[r2SCAN+rVV10] tellurium-I, substitutional fluorine impurity (F_Te): Bader charge on F for defect charge state q = +1 = -0.72 e, Bader charge on F for defect charge state q = 0 = -0.72 e, Bader charge on F for defect charge state q = -1 = -0.73 e
[optB88-vdW//r2SCAN+rVV10] Si0.5Ge0.5(100)-(2×1), with one Cl on each dimer atom, reaction Cl* + SiHCl3 → H* + SiCl4, 1.22 nm² cell (remark: not checked against measurements; one random arrangement of the alloy): energy of the adsorbed products relative to the separated reactants = -0.54 eV, net reaction energy with reactants and products at infinite separation = -0.09 eV, E_des of the gaseous product = 0.45 eV
[r2SCAN] amorphous In-Ga-Zn oxide (In:Ga:Zn = 3:1:2), O atom (neighbours Zn at 1.95 Å (which has 4 O), In at 2.06 Å (6 O), In at 2.08 Å (5 O)), defect-free, quenched sample 7 (remark: not checked against measurements; a learned potential made the glass): initial-state O 1s binding energy relative to the average for oxygen in the defect-free film = -0.33 eV
[r2SCAN] diamond cubic Si (Fd-3m), As on Si's site next to interstitial Cl, charge 0, Cs symmetry, atom: the defect's Cl, with 1 Si as neighbours: on-site IFC along the stiffest principal axis (rest of the lattice fixed) = 22.6 eV/Å², on-site force constant along the intermediate principal axis (all other atoms fixed) = 1.70 eV/Å², on-site force constant along the softest direction (all other atoms fixed) = 0.47 eV/Å²
[PBEsol ΔSCF on r2SCAN+rVV10 geometries] bare a-InGaZnO4 surface, surface O atom (bonded to 3 Zn, and to N of the adsorbate; 1.7 Å below the adsorbate-free surface's top heavy atom) beside reacted NF3 (split into NO (with O from the slab, on O), F (on In and Zn) and 2 × F (on Ga)), 0.86 nm⁻² coverage (remark: its lab check passed, but had no case like this; one small patch, and a learned potential made the glass; other products may be lower; less sure, as electrons probably drifted into a level that the hole pulls down): oxygen 1s ionisation energy referred to the adsorbate-free surface's vacuum level after calibration against a single measured line = 537.73 eV, binding energy offset of the oxygen 1s photoemission peak from the substrate's own peak = 1.65 eV
[r2SCAN] α-quartz silicon(IV) oxide, complex formed by a vacant oxygen site and a carbon atom occupying a silicon lattice site (Va_O–C_Si), q = +2: atoms-in-molecules (AIM) charge of one oxygen atom 2.3 Å from the defect's center = -1.60 e, atoms-in-molecules (AIM) charge of one silicon atom 2.4 Å from the defect's center = 3.21 e, average net Bader charge of 2 oxygen atoms at a distance of 2.5 Å from the defect centre = -1.60 e, atoms-in-molecules (AIM) charge of one oxygen atom 2.8 Å from the defect's center = -1.33 e, atoms-in-molecules (AIM) charge of one oxygen atom 3.0 Å from the defect's center = -1.37 e, atoms-in-molecules (AIM) charge of one oxygen atom 3.4 Å from the defect's center = -1.36 e
[LAK on r2SCAN geometries] bulk InP (F-43m) in which 3.7% of the indium sites are occupied by cadmium (impurity density 7.3×10²⁰ cm⁻³), neutral dopants in a periodic supercell, lattice constants fixed at the undoped r2SCAN+rVV10 values, without SOC (remark: the same calculation in HSE06 missed its lab check): calculated hole-induced band gap change in the pristine host (jellium model, equal carrier density) = 0.011 eV, upward shift of the absorption onset energy (pristine host, same hole density, uniform neutralising background) = 0.358 eV, m*_h,opt of the undoped host at matched carrier density with jellium compensation = 0.558 m₀, unscreened free-carrier plasma energy of the dopant-free host under p-type jellium doping to the same carrier concentration = 1.34 eV
[HSE06+rVV10 on r2SCAN+rVV10 geometries] single Ti atom on freestanding monolayer 1H-MoS2 with a V_Mo defect, adsorption configuration, supercell of 80 atoms excluding the adatom: energy of the highest occupied state referenced to the atom-side vacuum level = -6.31 eV, energy of the lowest unoccupied state referenced to the atom-side vacuum level = -5.63 eV
[rev-vdW-DF2//r2SCAN+rVV10] β-ZrF4(100) surface, reaction Zr* + 4 F* + 3 CF3COOH(g) → Zr vacancy + ZrF(CF3COO)3(g) + 3 HF(g) at a top Zr atom (originally bonded to 6 F), A = 1.54 nm² per surface cell (remark: r2SCAN+rVV10 missed its lab check on which materials etch): ΔE_rxn per atom removed (overall reaction) = 3.31 eV
[PBEsol ΔSCF on r2SCAN geometries] sinoite (disilicon dinitride oxide), complex formed by a phosphorus atom occupying a silicon lattice site and a fluorine atom occupying an oxygen lattice site (P_Si–F_O), charge 0, atom: P with 3 N at 1.73 to 1.76 Å, part of the defect (remark: such values missed their lab check, which had only other elements): P 2p core-level shift with respect to P_Si in the +1 charge state = -3.32 eV
[HSE06 on r2SCAN geometries] amorphous In-Ga-Zn oxide (In:Ga:Zn = 10:1:1), In atom (neighbours O at 2.08, 2.10, 2.19, 2.19 and 2.20 Å; nearest metal Ga at 3.08 Å; 1.92 Å from the defect) at an O vacancy (charge +2; the missing O was bonded to 3 In; nearest metals In at 1.9 Å, In at 2.2 Å, In at 2.6 Å, In at 3.5 Å and In at 3.7 Å) (remark: such values missed their lab check, which had only other elements; a learned potential made the glass; the structure isn't a minimum in HSE06; includes a lasting rearrangement of the glass): ¹¹⁵In nuclear quadrupole coupling constant (C_Q) = -306 MHz, EFG asymmetry parameter η = 0.60
[LAK on r2SCAN geometries] amorphous In-Ga-Zn oxide (In:Ga:Zn = 1:1:2), Zn atom (neighbours O at 1.89, 1.94 and 2.02 Å; nearest metal In at 3.04 Å; 1.84 Å from the defect) at an O vacancy (charge +1; the missing O was bonded to 2 In and 2 Zn; nearest metals Zn at 1.8 Å, In at 2.2 Å, In at 2.5 Å, Zn at 2.6 Å and Ga at 3.3 Å) (remark: a learned potential made the glass; this form is never the stable one in HSE06): s-projected atomic spin population (PAW sphere) = 0.029 electrons, p spin population ρ_p inside the atom's PAW sphere = 0.036 electrons, spin-up minus spin-down d occupation in the atom's PAW sphere = 0.014 electrons
[r2SCAN+rVV10 on rescaled rev-vdW-DF2 geometries] CoSi(100) slab with one Zn atom substituted at the Co site 4.3 Å below its Co/Si-terminated surface (remark: the same calculation in rev-vdW-DF2 missed its lab check on pure metals; the slab may have a lower magnetic state; the clean slab may be magnetic): reaction energy for substituting Zn for Co, consuming solid Zn and forming ferromagnetic solid Co = 1.96 eV
[ωB97X-D3(BJ)] reactant complex (RC) for MoOF4 + Si(OH)(OSiH3)3 → MoO(OSi(OSiH3)3)F3 + HF in the gas phase, singlet; second reactant: a molecular model of a lone silanol; surface modeled: silica: entropy difference ΔS vs. free reactants (298 K, 1 bar) = -191.8 J/(mol K), net charge of the first reactant fragment from Hirshfeld population analysis = -0.07 e
[r2SCAN on r2SCAN+rVV10 geometries] M-phase (P21/c) Hf0.5Zr0.5O2 (001) film with 6 layers of metal ions and vacuum on both sides, alternating Hf/Zr layers, coverage of 1 HCl per 27 Å² surface cell on each side (remark: not checked against measurements): surface formation energy (mean of both faces, relative to the crystal and free HCl at 0 K) = 0.47 J m⁻², relative energy (references: bulk monoclinic P21/c and free HCl, 0 K) = 131.6 meV per cation, relative energy of the parent bulk polymorph, referenced to bulk monoclinic P21/c = 0.3 meV per cation, ΔE per adsorbed HCl with respect to the clean film (negative when adsorption is favored) = -1.985 eV
[PBEsol] antipolar Pbca-Hf0.5Zr0.5O2 with 9.38% of the host cations replaced by strontium and 4.69% of the oxygen sites left vacant to compensate, relaxed lattice parameters and positions (zero stress), one Zr15Hf14Sr3O61 SQS, no configurational averaging (remark: not checked against measurements): total energy difference with respect to the polar Pca2_1 polymorph = -25.7 meV per formula unit
[optB88-vdW//rev-vdW-DF2] the reaction RuCl(CO)* → RuCl* + CO* on Al-terminated RuAl(100) precovered with 5.6 I per nm², 1.07 nm² cell (remark: this method puts whole depositions too far uphill; the surface itself rearranges): reaction energy at infinite separation of the adsorbed species = 0.99 eV
[PBEsol] H/Ge(110) (H-capped everywhere but the reacting site), band of the S-H stretch of SH bonded to Ge (one mode per cell) at the reacting site after the step H2S(g) → SH* + H* (at two bonded surface atoms (bare Ge and bare Ge)), A_cell = 1.4 nm² (remark: the product may have lower forms): wave number (harmonic) = 2488 1/cm
[PBEsol] cubic diamond (carbon), manganese diffusing interstitially, path: the lowest for long-range travel, charge 0 (remark: a change of spin could lower the barrier; the same calculation in r2SCAN missed its lab check): activation volume for migration (positive when the barrier increases with pressure) = 1.3 Å3, strain derivative of the migration barrier for biaxial strain in the (001) plane (tensile positive) = -63 meV/%, minimum strain derivative of the migration barrier over orientations, uniaxial stress along [110] (tensile strain positive) = -197 meV/%, maximum strain derivative of the migration barrier over orientations, uniaxial stress along [110] (tensile strain positive) = 134 meV/%
[LC-ωPBE-D3(BJ)/SMD//B3LYP-D4] wet chemical oxidation of the In-N bond in InN (cluster model InCl2(H2O)-NH2) by aqueous H2O2, 1 M etchant, +3 explicit H2O, multi-step oxidation (remark: this method missed its lab check; no saddle was found, so a constrained structure stands in for it; includes the metal's uptake of water; the metal may hold too few waters): G_rel of the 1st TS (forming In–O bond, 25 °C, zero at separated reactants) = 48.4 kJ/mol
[r2SCAN+rVV10] monoclinic (P21/c) Hf0.25Zr0.75O2 with Y on 12.5% of the cation sites and compensating vacancies on 3.12% of the O sites, stress-free, one quasi-random Zr21Hf7Y4O62 cell: lattice parameter β of the monoclinic cell = 98.9 deg, crystal volume per cation-sublattice site = 35.50 Å3
[r2SCAN] interstitial H near the interface of Si3N4 on the polar faces of GaN, 0.2 Å into the amorphous Si3N4 from interface 2, the N face, (000-1), of GaN against Si3N4, bonded to 1 N at charge +1, bonded to 1 N at charge -1, Fermi level at the VBM of GaN, against H2 molecules (remark: one site in one model; the H stays a proton, with its electrons on the stack's own atoms; its depth differs with its charge; not checked against measurements): formation energy, charge state -1 = 1.86 eV
[rev-vdW-DF2] SiCl2* dissociation to SiCl* + Cl* at the (111) surface of copper (remark: this method missed its lab check): reaction barrier measured from the adsorbed reactant = 0.32 eV, saddle-point energy with respect to the gaseous reactant = -1.56 eV
[r2SCAN+rVV10//rev-vdW-DF2] CC(C)CHCHCC* → CCHCHC(C)C* + C* on Ru(10-15) (remark: not checked against measurements): reaction energy at infinite separation of the adsorbed species = 0.31 eV
[r2SCAN] IrAl (#221), fluorine atom occupying an iridium lattice site (F_Ir): relaxation volume in a 216-site supercell = -1.7 Å3, distance from the point-defect atom to the closest aluminum atom = 2.00 angstrom, off-centre displacement of the F defect atom from its site = 0.52 angstrom, Bader charge of the F defect atom = -1.01 e
[r2SCAN + a Boltzmann size-effect model] MgNiGe (Pnma), (010) top surface, current along [100], single crystal with fully diffuse surfaces (remark: not checked against measurements; its bulk resistivity comes from a calculation that missed its lab check): 295 K resistivity of a 5 nm-thick film = 57.6 uOhm cm, 295 K resistivity of a 10 nm-thick film = 44.9 uOhm cm, 295 K resistivity of a 20 nm-thick film = 37.7 uOhm cm
[r2SCAN+rVV10] a-Nb2O5, one He atom, single-cell bottleneck in a ring containing 6 niobium and 6 oxygen atoms, center-to-nearest-atom distance 2.08 Å in the pristine glass, closest approach 2.35 Å between He and O (remark: not checked against measurements; a learned potential made the glass): permeation barrier (highest point on the lowest-barrier path through the glass, relative to the free gas) = 0.16 eV, overall diffusion barrier along the optimal minimum-energy path (MEP) through the glass, referenced to the lowest-energy site = 0.22 eV, ZPE correction to the permeation barrier = 0.04 eV
[r2SCAN-D4/SMD//B3LYP-D4] neutral Y–O bond hydrolysis in Y(OH)F(H2O)–OY(OH)2(H2O) (Y2O3 cluster model) in water, hydrolysis pathway, in pure water, 3 extra water molecules treated explicitly (remark: this method missed its lab check; the change with temperature is unreliable; the metal has fewer neighbors than in many solids, so may react far more easily than its film; the metal may hold too few waters; ωB97M-V's barriers on metals are below measured ones; forms with a further bridge, which can be much lower, were left out): log10(k_Eyring/s⁻¹) per bond at 80 °C in pure water = 6.9, log10(k_Eyring/s⁻¹) per bond at 160 °C in pure water = 7.6
[PBEsol on r2SCAN+rVV10 geometries] a free-standing (100) film of 6 cation layers cut from brookite (Pbca) TiO2, indexed on a 9.2 × 5.4 × 5.1 Å cell, at +2% biaxial strain, bare (remark: not checked against measurements): surface formation energy (mean of both faces, relative to the equally strained crystal) = 0.85 J m⁻², magnitude of the vacuum-level offset between the two faces = 0.00 eV
[r2SCAN] Ta segregated to the coincidence interface between Ru(0001) and O-terminated alpha-quartz SiO2(0001), on the most open Ru position, 1 solute per 0.82 nm², 13:4 surface-cell ratio, 13.9° in-plane rotation, SiO2 under -0.9% and -0.9% strain (remark: not checked against measurements; an idealized interface, with no sites tried inside the SiO2; a lower, rearranged form isn't counted): segregation energy relative to a substitutional site in bulk Ru (negative = favorable segregation) = -2.20 eV
[r2SCAN ΔSCF on r2SCAN+rVV10 geometries] amorphous Al2O3 with 7.2 OH per nm², C atom (bonded to 3 H and C; one of 3 alike) of intact adsorbed tBuNH2, coverage 0.90 per nm² (remark: one small patch, and a learned potential made the glass; the surface is metastable, as it has a lower form): carbon 1s ionisation energy referred to the adsorbate-free surface's vacuum level after calibration against a single measured line = 290.58 eV
[rev-vdW-DF2] adsorbed Al(N(CH3)2)(C2H5) on γ-TiAl(110) with Al termination: shortest Al-Ti distance (adsorbate Al, surface Ti) = 2.71 angstrom, d_min(Al_ads-Al_surf) = 2.79 angstrom, shortest N-Al distance (adsorbate N, surface Al) = 2.00 angstrom, d_Al–C of the adsorbed species = 2.00 angstrom, C-C bond length of the adsorbed species = 1.54 angstrom, d_Al–N of the adsorbed species = 2.01 angstrom